First-principles data

monoclinic IGZO (InGaZnO4) in P2/m, pair made of substitutional F on the O site and substitutional N on the O site, Ga and Zn ordered in rows, charge 0, C1 symmetry, local vibrational mode: the only one by r2SCAN (remark: its lab check passed, but had no case like this) → ν_harm(¹⁵N) − ν_harm(¹⁴N) for isotopic substitution of the defect N -19.5 cm-1
diamond cubic Si in Fd-3m, C on Si's site next to interstitial Cl, charge +1, C1 symmetry, local vibrational mode: the 2nd highest of 3, mainly a stretch of Si-C by r2SCAN → ¹²C→¹³C isotope shift of the harmonic frequency for the defect's C atom -18.2 cm-1, ²⁸Si→³⁰Si isotope shift of the harmonic frequency for one Si atom 2.01 Å from the defect's C -2.5 cm-1
m-hafnia, pair made of a vacant Hf site and H at an interstitial site, charge -1, at a 3-fold site of O, C1 symmetry, local vibrational mode: the 2nd highest of 3, shared by the defect's O and H by r2SCAN (remark: its lab check passed, but had no case like this; the structure may be metastable in r2SCAN; the structure changed as it relaxed) → H→D isotope shift of the defect's harmonic vibrational frequency -6.4 cm-1, harmonic isotopic frequency ratio ω_H/ω_D (D substituted for the H atom of the defect) 1.007, harmonic wavenumber shift Δν on substituting ¹⁸O for ¹⁶O at the defect's oxygen site -8.1 cm-1, harmonic ¹⁶O → ¹⁸O isotope shift for an O atom 1.47 Å from the defect O atom -7.0 cm-1
4H-silicon carbide in P63mc, pair made of Si on the C site and the C self-interstitial, 4H polytype, charge 0, C1 symmetry, local vibrational mode: the highest of 3, mainly a stretch of C-C by r2SCAN → ¹²C→¹³C isotope shift of the harmonic frequency for the defect's C atom -29.9 cm-1, harmonic isotopic shift Δν relative to ¹²C on ¹³C labeling of a single site 1.48 Å from the C of the defect -14.8 cm-1
alpha-Al2O3 in R-3c, N on O's site next to N on O's site, charge 0, C1 symmetry, local vibrational mode: the only one, shared by the defect's N and N by r2SCAN (remark: its lab check passed, but had no case like this; may lie within the host's longitudinal optical band) → Δω_harm (¹⁴N → ¹⁵N at both defect N sites) -16.7 cm-1
alpha-quartz SiO2 in P3221, C on Si's site next to interstitial H, charge -1, C1 symmetry, local vibrational mode: the 3rd highest of 6, a bend or wag of H across its bond to C by r2SCAN → ¹²C→¹³C isotope shift of the harmonic frequency for the defect's C atom -2.9 cm-1, ¹⁶O → ¹⁸O isotope shift of the harmonic frequency for an O atom 1.40 Å from the defect C atom -3.4 cm-1
β-silicon nitride, pair made of substitutional C on the N site and substitutional P on the Si site, charge 0, C1 symmetry, local vibrational mode: the 2nd highest of 2, mostly of atoms other than the defect's P and C, in a phonon gap by r2SCAN (remark: its lab check passed, but had no case like this) → harmonic wavenumber shift Δν for ¹⁵N-for-¹⁴N substitution at one nitrogen atom 1.69 Å from the defect's phosphorus -15.2 cm-1
alpha-gallium nitride, pair made of substitutional Be on the Ga site and substitutional O on the N site, charge 0, C3v symmetry, local vibrational mode: the 2nd highest of 4, 2-fold degenerate, in a phonon gap by r2SCAN (remark: its lab check passed, but had no case like this) → harmonic wavenumber shift Δν on substituting ¹⁸O for ¹⁶O at the defect's oxygen site -19.0 cm-1
C in Fd-3m, interstitial H, charge 0, D3d symmetry, local vibrational mode: the only one by r2SCAN (remark: rough, as the stretch pulls hard on its neighbours) → H→D isotope shift of the defect's harmonic vibrational frequency -762.9 cm-1, harmonic isotopic frequency ratio ω_H/ω_D (D substituted for the H atom of the defect) 1.399
β-gallium(III) oxide in C2/m, pair made of substitutional Hf on the Ga site and H at an interstitial site, charge 0, at a 6-fold site of Ga, Cs symmetry, local vibrational mode: the highest of 3 by r2SCAN → H→D isotope shift of the defect's harmonic vibrational frequency -420.4 cm-1, harmonic isotopic frequency ratio ω_H/ω_D (D substituted for the H atom of the defect) 1.376